Simulation summary

crystal, symmetry, case, theory, remark, work function [eV]
Ru₃PtGa₄, No. 166, "(101̄0) surface plane, film thickness 3.7 Å", r²SCAN+D3(BJ), -, 4.63
NbAu2, Cmcm, "(001) surface, 4.8 Å film", SOGGA, -, 4.74
Rh₃GeBi₂, No. 36, "(100) surface plane, film thickness 11.6 Å", r²SCAN+D3(BJ), -, 4.34
ScZr₂Zn₆, No. 191, "(101̄0) surface plane, film thickness 6.4 Å", DFT (PBEsol), -, 4.36
LaHf₂Ir₂, No. 139, "(100) surface plane, film thickness 4.5 Å", r²SCAN+SOC, -, 3.54
In₂GaAl₂As₅, No. 5, "(100) surface plane, film thickness 4.6 Å", r2SCAN meta-GGA, -, 4.88
Ta₅VMo₄, No. 123, "(110) surface plane, film thickness 6.8 Å", r²SCAN+SOC, -, 4.80
Zr3C2, R-3m, "(11-20) surface, 8.3 Å film", DFT-LDA, -, 2.88
MgHf₂Ir₃, No. 123, "(101) surface plane, film thickness 9.0 Å", DFT-LDA, -, 3.49
W₂MoCrN₄, No. 187, "(112̄0) surface plane, film thickness 5.6 Å", HSE06 hybrid DFT, -, 4.42
Zr₃TaSe₈, No. 12, "atomically thin sheet, 2 ML", rVV10, -, 5.20
Sr4Zn, I4/m, "(101) surface, 14.9 Å film", r2SCAN meta-GGA, -, 2.51
Ca₄LaSe₅, -, "(001) surface slab, around 15 Å thick, {100} surface in the parent cubic setting", r2SCAN meta-GGA, -, 2.56
CsVSe₂, No. 15, "(100) surface plane, film thickness 10.5 Å", vdW-DF-cx, -, 3.12
Mg3Y3RhPd2, P-62m, "(10-10) surface, 6.3 Å film", optPBE-vdW, -, 3.41
Ni₆SiS₂, No. 107, "(100) surface plane, film thickness 5.2 Å", HISS, -, 5.00
TaV₅W₄, No. 123, "(101) surface plane, film thickness 9.0 Å", HSE06 hybrid DFT, -, 3.89
NbNiAl₂, No. 119, "(100) surface plane, film thickness 5.7 Å", MS1, -, 4.22
Y3NiAl3Ge2, P-62m, "(10-10) surface, 6.0 Å film", HSE06 hybrid DFT, -, 3.40
Pd3Au4, Immm, "(010) surface, 5.9 Å film", HSE06 hybrid DFT, -, 5.12
Sc4RhPd2Ga, R-3m, "(10-10) surface, 6.7 Å film", DFT (PBEsol), -, 3.50
LaPdMnGe₂, No. 119, "(100) surface plane, film thickness 8.5 Å", HSE06 hybrid DFT, doubtful, 3.93
SrLa₂, No. 164, "(101̄1) surface plane, film thickness 9.3 Å", HSE06 hybrid DFT, -, 2.70
HfZr₃N₂, No. 38, "(010) surface plane, film thickness 11.4 Å", r2SCAN meta-GGA, -, 3.32
KMnTe₂, No. 119, "(100) surface plane, film thickness 8.5 Å", DFT (PBEsol), -, 4.24
Co₄Pt, No. 87, "(110) surface plane, film thickness 8.0 Å", r2SCAN meta-GGA, -, 4.19
Zr₂TiNbN₄, No. 187, "(112̄0) surface plane, film thickness 4.6 Å", DFT (PBEsol), -, 3.62
CrRh₂, No. 194, "(0001) surface plane, film thickness 6.4 Å", DFT-LDA, doubtful, 5.07
CaLa₄N₄, No. 87, "(101) surface plane, film thickness 8.9 Å", HSE06 hybrid DFT, -, 2.56
CaCo₄Sn₆, No. 121, "(001) surface plane, film thickness 4.6 Å", r²SCAN+rVV10, -, 4.71
HfSbS₄, No. 12, "atomically thin sheet, 2 ML", rev-vdW-DF2, doubtful, 6.20
Nb₄B₂SnGe, No. 187, "(112̄0) surface plane, film thickness 4.9 Å", HSE06 hybrid DFT, -, 3.90